compound	space group	case	functional	remark	result
Sn3SiGe2	Imm2	As substituting for Ge (next to 2 Ge and 2 Sn), 25% As	PBEsol	-	electronic DOS in a window of about ±0.4 eV centered on the Fermi energy 0.220 states/eV per atom
MgCu4Sn	F-43m	neutral H interstitial, 24-atom cell	PBEsol	-	electronic DOS in a window of about ±0.4 eV centered on the Fermi energy 0.159 states/eV per atom
B2Nb3	P4/mbm, no. 127	-	PBE	-	electronic DOS in a window of about ±0.2 eV centered on the Fermi energy 0.293 states/eV per atom
AlCHfTa	P-3m1, no. 164	neutral V_C center (next to 6 Hf), 32 atoms/cell	PBE	-	average outward displacement of the defect's nearest neighbors 0.057 Å; largest displacement magnitude among host-lattice atoms 0.057 Å
scandium chloride	-	freestanding sheet	HSE06	-	ionization potential 9.2 eV
Al4In4Sb5As3	P3m1	Hg substituting for In (site 1 of 4), 25% Hg	PBE	-	a-axis lattice constant 4.368 Å; lattice constant c 29.52 Å; average distance from the dopant site to its 4 nearest neighbors 2.715 Å; volume change per atom -0.647 %
C3Hf2Nb	Immm, no. 71	-	PBEsol	-	atomic volume 12 Å³/atom
Li2NbO6Ta	Amm2, no. 38	neutral V_Li center, 30 atoms/cell	r2SCAN	-	net spin magnetisation per cell 1 μB; maximum site-projected spin moment 0.208 μB
GeMgO4Zn	Imma, no. 74	neutral V_Ge center, 28 atoms/cell	PBEsol	-	net spin magnetisation per cell 3.998 μB; maximum site-projected spin moment 0.384 μB
fct iron platinum	-	(110) facet, slab thickness = 11.4 Å	PBEsol	doubtful: the k-mesh, or the interpolation on it, may be too coarse	electronic DOS in a window of about ±0.2 eV centered on the Fermi energy 0.889 states/eV per atom; spin polarization near the Fermi level -41.07 %
MoSTe	P-3m1, no. 164	As_S center, at a (0001) biaxial strain of -0.8% (ordered structure's axes), site fraction 1/8	MACE-MPA-0+D3(BJ) (machine-learned potential)	-	ΔE_sub 1.3 eV
ordered CoGe0.5Si0.5	P2_1, no. 4	-	AM05	-	theoretical electronic band gap 0.0 eV
ordered Sr0.25Ca0.75Pb3	Im-3m, no. 229	neutral N_i center, 32 atoms/cell	PBE	doubtful	electronic DOS in a window of about ±0.4 eV centered on the Fermi energy 0.625 states/eV per atom
Mo3S5Se	-	freestanding sheet	PBEsol	doubtful	ionization potential 6.0 eV
Ge2IrNiPd2	P-4m2, no. 115	(001) facet, slab thickness = 6.4 Å	PBE	-	work function 4.6 eV
In2BP2As	I-4m2	neutral As-on-B antisite, 30-atom cell	LAK	doubtful	electronic DOS in a window of about ±0.4 eV centered on the Fermi energy 0.207 states/eV per atom